Simulation summary

| crystal | symmetry | method | remark | formation energy [eV/atom] |
|---|---|---|---|---|
| InHgS | P4/mmm | DFT-LDA | - | 0.06 |
| 2H-SiGe | - | PET-OMAD-S (machine-learned potential) | - | 0.02 |
| CdPbTe2 | P-4m2 | r2SCAN+SOC | doubtful: it includes the strain energy of another functional's geometry | -0.34 |
| WReO6 | P4/mmm | DFT-LDA | doubtful | -2.21 |
| TaReS2Se2 | P-6m2 | revTPSS | doubtful: it includes the strain energy of another functional's geometry | -0.52 |
| Y5LuTa2O14 | C2/m | DFT (PBEsol) | - | -3.48 |
| Cd6SSe2Te3 | P3m1 | PET-OMat-S (machine-learned potential) | - | -0.52 |
| VIrO4 | I41md | PBE+U | - | -1.86 |